## interstitial H near the interface of amorphous HfO2 on amorphous Al2O3, 2.3 Å into the amorphous HfO2 from interface 2, bonded to 1 O at charge +1, bonded to 2 Hf at charge -1
HISS results
remark: one site in one model; its depth differs with its charge; the same calculation in HSE06 missed its lab check
Et − Ev (+1/-1), a-HfO2: 4.38 eV

## near-interfacial H_i defect in an a-HfO2/a-SiO2 stack, 2.5 Å deep in the amorphous SiO2 measured from interface #2, number of bonds: 1 to O for charge +1 e, 1 to Si for charge -1 e
HISS results
remark: one site in one model; a metastable level in HSE06; includes a wider rearrangement of the stack; the H stays a proton, with its electrons on the stack's own atoms; not converged with the cell's size; the same calculation in HSE06 missed its lab check
Et − Ev (0/-1), a-HfO2: 3.04 eV